{"compound": "monoclinic hafnium oxide", "space_group": "P21/c, monoclinic", "system": "La-C pair (La_{Hf}–C_{O}), oxygen site having 3 hafnium neighbours, mean distance 2.08 Å, excess of spin-up over spin-down worth 1 μB at charge +2 and 2 μB at charge +1, charge +2 relaxed to a metastable form", "method": "HSE06 + one-dimensional multiphonon theory", "remark": "it has rearranged away from the named sites; one charge is never the lowest (negative U); the host also self-traps holes; from an extrapolated curve; other routes probably dominate; such values missed their lab check badly, and real capture can be far faster", "hole capture cross-section σ_p at room temperature via direct multiphonon emission, defect charge q = +1 before capture [cm²]": 1.5e-22, "hole capture cross-section σ_p at 150 K via direct multiphonon emission, defect charge q = +1 before capture [cm²]": 5.6e-24, "hole capture cross-section σ_p at 450 K via direct multiphonon emission, defect charge q = +1 before capture [cm²]": 1.2e-21, "C_p (300 K, direct multiphonon capture, defect charge q = +1 before capture) [cm³/s]": 1e-15, "thermal activation energy of σ_p near 300 K, hole capture by the defect in charge state +1 [eV]": 0.13}
{"compound": "corundum (alumina)", "system": "Co_{i} migration, path: the lowest for long-range travel along one line, charge +3", "method": "HSE06", "remark": "a change of spin could lower the barrier; not checked against measurements", "E_m [eV]": 2.60, "migration volume ΔV_m = ∂E_m/∂P [Å³]": 5.8}